{"compound": "monoclinic HfO2", "space_group": "P21/c", "system": "W on Hf's site next to a vacancy of O, on the O site with 3 Hf neighbours at a mean 2.08 Å, net spin 1 μB at charge +3 and 2 μB at charge +2", "method": "hybrid DFT (HSE06)", "remark": "the spin is unsure; the pair isn't bound at some charges; such energies were too low in their lab check", "photon energy of vertical emission on electron capture at charge +3, if radiative [eV]": 1.77, "vertical excitation energy from the defect level to the CBM, initial charge state +2 [eV]": 3.87}
{"compound": "(101)-oriented alpha-cristobalite SiO2 with 4.9 Q3 Si-OH surface sites per nm²", "system": "band of the O-H stretch of OH bonded to Hf and Si (one mode per cell) at the reacting site after the step Hf-O-H* + ZnEt2 → Hf-O-ZnEt* + C2H6 (earlier: HfCl4 binds at O-H and loses Cl as HCl, then H2O replaces the grafted group's Cl with OH, releasing HCl (three times)), 1.6 nm² surface cell", "method": "r²SCAN+rVV10", "remark": "the product may have lower forms", "⟨d⟩ of the stretching bonds [angstrom]": 0.971, "Cartesian harmonic force constant k coupling the two atoms along their bond [eV/Å²]": 45.5}